{"formula": "TaAgO₃", "sg": "R3̄c, no. 167", "xc": "PBEsol", "remark": "this method missed its lab check", "calculated VBM–CBM gap [eV]": 1.77}
{"formula": "sphalerite-type GaN with Ca and Ti occupying 8.33% and 8.33% of the cation sublattice, respectively", "case": "fully relaxed Ga₄₀Ca₄Ti₄N₄₈ supercell, one special quasi-random structure", "xc": "r2SCAN", "remark": "not checked against measurements", "lattice parameter a [Å]": 4.567}
{"formula": "amorphous InGaZnO4 (cooled at 3 K/ps)", "case": "20 non-hydroxyl O atoms (those within 4 Å of the defect) at an O vacancy holding two H (charge +2; as one H on metal and a hydroxyl; the missing O was bonded to 2 In and 1 Ga; nearest metals Ga at 1.9 Å, In at 2.0 Å, In at 2.3 Å, Ga at 3.3 Å and Zn at 3.6 Å)", "xc": "r2SCAN", "remark": "not checked against measurements; a learned potential made the glass; without the cell's charged background, about 0.2 eV higher per unit of positive charge", "mean initial-state chemical shift in O 1s binding energy with respect to the same sites in the defect-free host [eV]": 0.11}
{"formula": "free-standing brookite TiO₂(001) slab with 10 cation layers", "case": "bare slab, Miller indices for a 9.2 × 5.4 × 5.1 Å cell", "xc": "r2SCAN+rVV10", "remark": "not checked against measurements; these methods wrongly put other TiO2 phases below rutile", "excess energy over the rutile-type (P42/mnm) bulk crystal [meV per cation]": 202.7, "ΔE_bulk of the parent crystal vs. rutile (P42/mnm) [meV per cation]": -15.8}
{"formula": "initially bare Cu(100), after adsorbing 7.9 I per nm²", "case": "reaction I(g) → I(surface), 1.01 nm² cell", "xc": "r2SCAN+rVV10", "remark": "this method missed its lab check; a rebuilt layer, which a real surface needn't reach", "ΔEr averaged over coverage from 0 to this value [eV]": -2.77}
{"formula": "the gas-phase dissociative electron attachment e⁻ + Ir(MeCp)(CO) → Ir(CO) + MeCp⁻", "xc": "ωB97M-V//ωB97X-D3(BJ)", "remark": "not checked against measurements; a ground state's spin is unsure", "thermochemical reaction threshold ΔE(0 K) [eV]": 1.56}
{"formula": "gaseous GaMe2(tBu)", "case": "name: (tert-butyl)dimethylgallium", "xc": "binary-encounter-Bethe (BEB) theory on Hartree-Fock orbitals with an ωB97M-V threshold", "remark": "not checked against measurements", "σ_max (total electron-impact ionization) [Å²]": 19.9, "electron energy E_max at peak ionization cross section [eV]": 74}
{"formula": "clean NiSi(010) surface (indexed in Pnma with b as the shortest axis)", "case": "surface Ni atom (bonded to 4 Si, and to Cl and W of the adsorbate; 0.4 Å above the adsorbate-free surface's top heavy atom) beside reacted WCl6 (split into Cl4W (on Ni and Si) and 2 × Cl (on Si)), adsorbate coverage of 0.89 per nm²", "xc": "RPBE ΔSCF on r2SCAN+rVV10 geometries", "remark": "its lab check passed, but had no case like this; the thin slab distorts; the surface is metastable, as it has a lower form; its calibration, in a metal, may not carry over; other products may be lower", "nickel 2p3/2 electron binding energy below the Fermi level after calibration against a single experimental peak [eV]": 852.98}
{"formula": "the aqueous equilibrium [Cr(H2O)6]³⁺ + C3H4N2 ⇌ [Cr(C3H4N2)(H2O)5]³⁺ + H2O", "case": "ligand, in any protonation state: pyrazole", "xc": "ωB97M-V/SMD//B3LYP-D4 with no outer waters", "remark": "this method missed its lab check; the method's mean absolute error on like measurements is 8.1 log units", "common logarithm of the equilibrium binding constant at 25 °C": 4.0, "standard-state reaction Gibbs free energy (25 °C) [kJ/mol]": -22.8}
{"formula": "Mo(110) with adsorbed CH₃CH₂CH₂CH₃", "xc": "r2SCAN+rVV10//rev-vdW-DF2", "remark": "the same calculation in rev-vdW-DF2 missed its lab check", "adsorption energy E_ads (negative = bound) [eV]": -0.59, "formation energy (reference species: CH₄(g), H₂(g)) [eV]": 1.62}
{"formula": "the aqueous cleavage of the Si-O bond of Si(OH)3-OSi(OH)3 (a cluster model of SiO2) by HF2⁻", "case": "no further explicit waters, etchant at 1 mol/L, associative path", "xc": "ωB97M-V/SMD//B3LYP-D4", "remark": "this method missed its lab check; with so few waters the separated reactants lie too high, so the etchant seems too reactive", "E_elec(RC) rel. to isolated reactants [kJ/mol]": -72.3, "electronic energy of the first transition state (Si-F bond formation) relative to the separated reactants [kJ/mol]": -36.2, "electronic energy of the intermediate (IM, adduct) relative to the separated-reactant asymptote [kJ/mol]": -61.4, "ΔE(TS2, Si–O cleavage + H transfer) vs. separated reactants [kJ/mol]": -28.7, "relative electronic energy of the product complex (separated reactants set to zero) [kJ/mol]": -56.8}
{"formula": "Co(0001) with adsorbed CH₃N(CH₂)CHCH(O)N(CH₃)CH₃", "xc": "r2SCAN+rVV10//rev-vdW-DF2", "remark": "the same calculation in rev-vdW-DF2 missed its lab check", "formation energy relative to CH₄(g), NH₃(g), H₂O(g) and H₂(g) [eV]": 6.44}
{"formula": "gaseous GaMeI2", "case": "name: diiodo(methyl)gallium", "xc": "ωB97M-V//ωB97X-D3(BJ)", "Ga(4p) character of the attached electron's orbital at the anion's equilibrium geometry [%]": 29, "Ga(4s) character of the attached electron's orbital at the anion's equilibrium geometry [%]": 26, "I(5p) character of the attached electron's orbital at the anion's equilibrium geometry [%]": 24, "C(2p) character of the attached electron's orbital at the anion's equilibrium geometry [%]": 8, "proportion of the additional electron's orbital in the relaxed negative ion not described by the free atoms' occupied shells [%]": 8, "rms radius of the anion orbital holding the extra electron after geometry relaxation [Å]": 2.3}
{"formula": "the reaction SiH* → H* + Si* on Ru(0001) precovered with 11.8 O per nm²", "case": "1.02 nm² cell", "xc": "rev-vdW-DF2", "remark": "this method missed its lab check on clean surfaces' barriers; the barrier may be too high, as the path starts above the reactants' lowest state", "activation energy from the adsorbed reactant [eV]": 0.61, "transition-state energy relative to the separately adsorbed products [eV]": 0.22, "transition-state destabilization relative to the clean surface, both energies referenced to the gas (positive = less stable) [eV]": 1.50}
{"formula": "gas-phase reaction AsPh3 → AsPh2 + Ph", "xc": "a collision-limit estimate on PBE0-D3(BJ)", "remark": "not checked against measurements", "log10 of the upper limit to the high-pressure-limit rate constant (s⁻¹) at 200 °C": -12.6, "log10 of the upper limit to the high-pressure-limit rate constant (s⁻¹) at 300 °C": -6.8, "log10 of the upper limit to the high-pressure-limit rate constant (s⁻¹) at 400 °C": -2.7}
{"formula": "electron-induced fragmentation of gas-phase CoBr into Br⁺, a neutral cobalt atom and 2 outgoing electrons", "xc": "PBE0-D3(BJ)//ωB97X-D3(BJ)", "remark": "not checked against measurements; the double hybrid and the other functionals disagree; includes a large, rough spin-orbit shift", "thermochemical reaction threshold ΔE(0 K) [eV]": 15.14}
{"formula": "gas-phase dissociative ionization e⁻ + AlMe(OH)2 → AlMe(OH)⁺ + OH + 2 e⁻", "xc": "B2GP-PLYP-D3(BJ)//ωB97X-D3(BJ)", "remark": "not checked against measurements", "thermochemical reaction threshold ΔE(0 K) [eV]": 12.07}
{"formula": "HfZrO4", "sg": "Pc", "case": "Pt on Hf's site, net spin 1 μB at charge -1 and 0 μB at charge -2, in a metastable form at charge -2", "xc": "DD-r2SCAN", "remark": "the host also self-traps holes; such values missed their lab check", "vertical photoluminescence energy for hole capture at charge -2 [eV]": 2.05, "vertical optical transition energy for hole ionization at q = -1 [eV]": 5.00}
{"formula": "wurtzite ZnO", "sg": "P63mc", "case": "Au on Zn's site, charge +2, spin 1/2, about Cs symmetry, nucleus: Zn with 4 O at 1.93 to 2.05 Å, 2.03 Å from the atom with the most spin", "xc": "r2SCAN on HSE06 geometries", "remark": "the isotropic part lacks core polarization", "⁶⁷Zn Fermi contact parameter a [MHz]": -9.27, "axial component (A∥ − A_iso)/2 of the ⁶⁷Zn hyperfine tensor [MHz]": 0.54}
{"formula": "H-for-O substitution at the (010)-plane 180° ferroelectric domain wall in o-phase (Pca2_1) Hf₀.₅Zr₀.₅O₂", "case": "Pbca-type DW (tetragonal-mode reversal, no polar-layer shift), alternating (001) cation planes, charge state +1, 4-coordinate O site at (0.25, 0.25, 0.25) of the nonpolar parent, 53 Å² of DW per defect, DW migration with O crossing the cation plane", "xc": "LDA on r2SCAN+rVV10 geometries", "remark": "not checked against measurements", "energy barrier for moving the defect-free domain wall over the same wall area [eV]": 0.766}
{"formula": "adsorbed layer of O atoms on Al/Rh-terminated RhAl(110)", "case": "surface cell area 1.01 nm²", "xc": "optB88-vdW//rev-vdW-DF2", "remark": "not checked against measurements; the surface itself rearranges; at best metastable in rev-vdW-DF2; may be far too high, as forms that rebuild the surface were set aside", "average formation energy per adsorbate with respect to O₂ gas, 15.8 adsorbates/nm² [eV]": -2.71}
{"formula": "V5Si3", "sg": "I4/mcm", "observed": "formation enthalpy -400 kJ/mol (298 K)", "xc": "rev-vdW-DF2", "formation energy from the elements [eV atom⁻¹]": -0.56}
{"formula": "a-InGaZnO (In:Ga:Zn = 2:3:1)", "case": "In atom (bonded to 5 O; 3.85 Å from the defect) at interstitial H (charge -1; as a hydroxyl; nearest metals Ga at 2.3 Å, Ga at 2.4 Å, Ga at 2.5 Å, In at 2.5 Å and In at 2.8 Å)", "xc": "r2SCAN", "remark": "not checked against measurements; a learned potential made the glass; it may ionize in a larger cell; metals trap two of the electrons, and in HSE06 such forms are almost never as stable as charge +1; without the cell's charged background, about 0.2 eV higher per unit of positive charge; with the core hole its sign may differ", "initial-state In 1s core-level binding energy shift relative to the In average in the defect-free film [eV]": -0.13, "In 1s BE shift (initial state only, same atom, defective minus pristine) [eV]": -0.09}
{"formula": "clean TiN (100) facet", "case": "reaction Mo(PhEt)2 → C16H19Mo* + H* (by C-H scission, on the surface's metal atoms; Mo(PhEt)2 = bis(ethylbenzene)molybdenum) at a full inhibitor layer of trimethoxy(propyl)silane (bound by Si(nPr)(OMe)3 → SiC5H13O2* + CH3O*; 1.7 per nm²), 1.78 nm² supercell, gas pressure 10 Pa", "xc": "transition-state theory on r2SCAN+rVV10", "remark": "not checked against measurements; an unconfirmed saddle; with estimated vibrations", "log10 of the pre-exponential factor for the reaction from the adsorbed state in s⁻¹ at 250 °C": 12.8, "log10 k_fwd (k_fwd in s⁻¹, adsorbed reactant) at 250 °C": -6.7}
{"formula": "antipolar o-ZrO₂ (Pbca) with 6.25% Yb cation substitution compensated by 1.56% vacancies on the O sublattice", "case": "fully relaxed Zr₃₀Yb₂O₆₃ supercell, one special quasi-random structure", "xc": "HSE06 on r2SCAN+rVV10 geometries", "remark": "not checked against measurements; 4f levels left out", "ΔE_HOMO relative to the polar Pca2_1 phase, aligned at the anions [eV]": -0.11, "lowest unoccupied level relative to that of the polar Pca21 phase, aligned at the anions [eV]": -0.03}
{"formula": "CoPdP", "sg": "P4/nmm", "xc": "r2SCAN + Boltzmann transport with electron-phonon scattering", "remark": "this method missed its lab check on Hall coefficients for a constant mean free path; may not be converged", "ordinary low-field Hall coefficient RH for B ∥ a at 295 K (negative for electrons) [×10⁻¹⁰ m³/C]": -2.86, "295 K low-field ordinary Hall coefficient (B along c, electrons negative, holes positive) [×10⁻¹⁰ m³/C]": -6.08, "ordinary ⟨RH⟩ (295 K, B → 0, orientation average) [×10⁻¹⁰ m³/C]": -3.94, "phonon-limited μH at 295 K (from directional averages) [cm² V⁻¹ s⁻¹]": 17}
{"formula": "a shorted capacitor of wurtzite AlN (0001) between Ru(0001) electrodes", "case": "12 cation planes thick, hcp Ru strained to fit the film, abrupt single-domain model", "xc": "PBEsol on r2SCAN+rVV10 geometries", "remark": "the same calculation in r2SCAN+rVV10 missed its lab check; sensitive to the k-mesh; includes any change in the interface's bonding", "ferroelectric modulation of the electron barrier height (polarisation away from minus towards the electrode) [eV]": -0.19}
{"formula": "alpha-quartz SiO₂", "sg": "P3₂21, no. 154", "case": "Ga–C complex (Ga_Si–C_O), charge -1, spin 1, about C1 symmetry, nucleus: O with 2 Si at 1.61 to 1.62 Å, 2.81 Å from the atom with the most spin", "xc": "r2SCAN on HSE06 geometries", "¹⁷O quadrupole coupling constant [MHz]": -5.00, "spin-up minus spin-down electron count in the atom's Voronoi cell [electrons]": 0.037}
{"formula": "polar orthorhombic HfO₂", "sg": "Pca2₁, no. 29", "case": "C atom occupying an O lattice site, ground-state structure at each charge state q", "xc": "HSE06", "remark": "the supercell may bias an open shell's anisotropy; not checked against measurements", "biaxial strain coefficient of the formation energy ((001) plane, tensile strain positive) in charge state -1, Fermi energy at the valence-band maximum [meV/%]": -164, "first derivative of the defect formation energy with respect to tensile strain, [100] uniaxial stress, q = -1, Fermi level pinned at the top of the valence band [meV/%]": -41}
{"formula": "MgO", "sg": "Fm-3m", "case": "Ge on Mg's site, neutral", "xc": "HSE06 (partly with r2SCAN force constants) + T-matrix and Boltzmann transport", "remark": "the same calculation in r2SCAN missed its lab check", "lattice thermal conductivity at 300 K for a defect concentration of 1 × 10¹⁷ cm⁻³ [W/(m·K)]": 54.8, "phonon heat conductivity for 1 × 10¹⁸ defects per cubic centimetre at 300 K [W/(m·K)]": 54.6, "lattice heat conductivity for 1 × 10¹⁹ defects per cubic centimeter at 300 K [W/(m·K)]": 52.8, "300 K lattice thermal conductivity at a defect density of 1E20 cm-3 [W/(m·K)]": 42.0, "lattice thermal conductivity at 300 K for a defect concentration of 1 × 10²¹ cm⁻³ [W/(m·K)]": 20.9}
{"formula": "gaseous Ir(CO)3(NO)⁺", "case": "doublet, cation of: tricarbonyl(nitrosyl)iridium", "xc": "ωB97X-D3(BJ)", "shortest centre–ligand Ir–C bond distance [Å]": 1.925, "center-to-ligand d_max(Ir–C) [Å]": 1.982, "interatomic distance d(Ir-N) [Å]": 2.045, "smallest C–Ir–C bond angle [deg]": 90, "∠(C–Ir–C)_max [deg]": 180, "smallest carbon–iridium–nitrogen angle [deg]": 89}
{"formula": "a-InGaZnO (In:Ga:Zn = 5:1:3)", "case": "O atom (bonded to 2 In and 1 Zn; 3.38 Å from the defect) at interstitial H (charge -1; as a hydroxyl; nearest metals In at 2.5 Å, In at 2.6 Å, In at 2.6 Å, In at 2.7 Å and Zn at 3.4 Å)", "xc": "r2SCAN", "remark": "not checked against measurements; a learned potential made the glass; it may ionize in a larger cell; metals trap two of the electrons, and in HSE06 such forms are almost never as stable as charge +1; includes a lasting rearrangement of the glass; without the cell's charged background, about 0.2 eV higher per unit of positive charge; with the core hole its sign may differ", "initial-state O 1s core-level binding energy shift relative to the O average in the defect-free film [eV]": -0.32, "O 1s BE shift (initial state only, same atom, defective minus pristine) [eV]": 0.53}